DFT results

ligand substitution [Ru(H2O)6]³⁺ + C5H8NO2⁻ → [Ru(C5H8NO2)(H2O)4]²⁺ + 2 H2O in water, ligand, in any protonation state: L-prolinate / PBE0-D3(BJ)/SMD//B3LYP-D4 with no outer waters (remark: the same calculation in ωB97M-V/SMD missed its lab check; the method's mean absolute error on like measurements is 8.8 log units) / log10 of the stability constant at 25 °C: 31.0
formation of [TiF5(H2O)]⁻ from [TiF4(H2O)2] and F⁻ in water with release of H2O / r²SCAN-D4/SMD//B3LYP-D4 with no outer waters (remark: the same calculation in ωB97M-V/SMD missed its lab check; the method's mean absolute error on like measurements is 8.8 log units) / log10 of the stability constant at 25 °C: 20.0
ligand substitution [Fe(H2O)6]³⁺ + C3H6NO3⁻ → [Fe(C3H6NO3)(H2O)4]²⁺ + 2 H2O in water, ligand, in any protonation state: L-serinate / PBE0-D3(BJ)/SMD//B3LYP-D4 with no outer waters (remark: the same calculation in ωB97M-V/SMD missed its lab check; the method's mean absolute error on like measurements is 8.8 log units) / log10 of the stability constant at 25 °C: 26.6
ligand exchange [Cu(C2H8N2)(H2O)]⁺ + C2H8N2 → [Cu(C2H8N2)2]⁺ + H2O in water, ligand, in any protonation state: ethylenediamine / r²SCAN-D4/SMD//B3LYP-D4 with 12 explicit outer waters (remark: the same calculation in ωB97M-V/SMD missed its lab check; the method's mean absolute error on like measurements is 1.9 log units; a structure keeps a stray imaginary mode) / log10 of the stability constant at 25 °C: 7.7
aqueous equilibrium [CeF6]²⁻ + F⁻ ⇌ [CeF7]³⁻ / ωB97M-V/SMD//B3LYP-D4 with no outer waters (remark: this method missed its lab check; the method's mean absolute error on like measurements is 8.1 log units) / log10 of the stability constant at 25 °C: 1.1 / standard reaction Gibbs energy at 25 °C: -6.4 kJ/mol
the aqueous equilibrium [Mn(H2O)6]³⁺ + NH3 ⇌ [Mn(NH3)(H2O)5]³⁺ + H2O / ωB97M-V/SMD//B3LYP-D4 with 12 explicit outer waters (remark: this method missed its lab check; the method's mean absolute error on like measurements is 1.8 log units) / log10 of the stability constant at 25 °C: 6.5 / standard reaction Gibbs energy at 25 °C: -37.3 kJ/mol
the aqueous equilibrium [IrCl(H2O)5]²⁺ + Cl⁻ ⇌ [IrCl2(H2O)4]⁺ + H2O / r²SCAN-D4/SMD//B3LYP-D4 with no outer waters (remark: the same calculation in ωB97M-V/SMD missed its lab check; the method's mean absolute error on like measurements is 8.8 log units; a structure keeps a stray imaginary mode) / log10 of the stability constant at 25 °C: 13.1
[Y(H2O)8]^3+ + C3H2O4^2- = [Y(C3H2O4)(H2O)5]^+ + 3 H2O (aqueous), ligand, in any protonation state: malonate / PBE0-D3(BJ)/SMD//B3LYP-D4 with no outer waters (remark: the same calculation in ωB97M-V/SMD missed its lab check; the method's mean absolute error on like measurements is 8.8 log units) / log10 of the stability constant at 25 °C: 16.0